Crystal, Symmetry, System, Theory, Remark, Result
amorphous Ga-Zn oxide (Ga:Zn = 2:1), -, "O atom (bonded to 2 Ga and 1 Zn; 2.87 Å from the defect) at interstitial H (charge +1; as a hydroxyl; nearest metals Ga at 2.3 Å, Zn at 2.6 Å, Zn at 2.6 Å, Ga at 3.1 Å and Zn at 3.1 Å)", r2SCAN meta-GGA, "such values missed their lab check; a learned potential made the glass; the sign means little, as η is near 1", quadrupole coupling C_Q of ¹⁷O 4.85 MHz; field-gradient asymmetry η 0.91
a free-standing (100) film of 6 cation layers cut from polar orthorhombic (Pca21) Hf0.5Zr0.5O2, -, "polar axis c, Hf and Zr in alternate planes, 1×2 cell, bare, doped with 1 Y for Hf and 1 interstitial H per 51 Å² cell, dopants in the middle layers", one-shot HSE06 on r2SCAN+rVV10 orbitals and geometries, not checked against measurements; the doped film is only metastable, solution energy (taking up bixbyite Y2O3 and H2O and giving off monoclinic HfO2) 0.338 eV per Y
rutile GeO2, P42/mnm, "Fe on Ge's site, net spin 4 μB at charge 0 and 5 μB at charge -1, in a metastable form at charge 0", HSE06 hybrid DFT, "from an extrapolated curve; such barriers missed their lab check, and real ones can be far lower", classical capture barrier from the configuration-coordinate curves (hole capture at charge -1) 0.00 eV
a-In–Ga–Zn–O with cation ratio In:Ga:Zn = 1:1:4, -, "H atom (of a hydroxyl; nearest O at 0.984 and 1.71 Å; its O has Zn at 2.07 Å (which has 5 O), In at 2.25 Å (4 O), In at 2.27 Å (6 O)) at an O vacancy holding two H (charge +2; as one H on metal and a hydroxyl; the missing O was bonded to 2 In and 2 Zn; nearest metals In at 1.9 Å, Zn at 2.1 Å, Zn at 2.2 Å, Ga at 3.1 Å and In at 3.2 Å)", LAK on r2SCAN geometries, "such values missed their lab check, which had only other elements; a learned potential made the glass", quadrupole coupling C_Q of ²H 0.228 MHz; field-gradient asymmetry η 0.06